Simulation summary

C15 ScNi$_{2}$, Ti substitutional on Sc (TiSc), 1 in 8 | optB88-vdW | DOS within ~0.4 eV of E$_{F}$ 0.896 states/eV per atom
Co$_{4}$SiGe$_{3}$ (Im$\bar{3}$m, cubic) | PBEsol | DOS within ~0.4 eV of E$_{F}$ 0.688 states/eV per atom | spin polarization P close to the Fermi level -31.57 % | highest spin magnetic moment among all atomic sites 0.625 Bohr magnetons | enthalpy of mixing ΔH$_{mix}$ from the Pm$\bar{3}$m end members CoSi and CoGe 26.17 meV/atom
CuRh$_{2}$Se$_{4}$ (I4$_{1}$/amd, tetragonal), neutral Cu-site vacancy (VCu), 28-atom cell | r2SCAN | DOS within ~0.4 eV of E$_{F}$ 0.514 states/eV per atom
(010)-oriented orthorhombic NiGe surface (Pnma, orthorhombic), 7.0 Å film | r2SCAN | DOS within ~0.4 eV of E$_{F}$ 0.519 states/eV per atom
TaSiC$_{2}$ (P6$_{3}$mc, hexagonal), neutral Si-site vacancy (VSi), 32-atom cell | PBEsol | DOS within ~0.4 eV of E$_{F}$ 0.349 states/eV per atom
Ga$_{13}$C$_{2}$ (R$\bar{3}$m, rhombohedral) | PBEsol (remark: doubtful) | DOS within ~0.4 eV of E$_{F}$ 0.249 states/eV per atom
HfTiNO (R3m) | LDA | DOS within ~0.4 eV of E$_{F}$ 0.411 states/eV per atom
AlB2-type VB$_{2}$ (P6/mmm, hexagonal) | PBE | DOS within ~0.4 eV of E$_{F}$ 0.396 states/eV per atom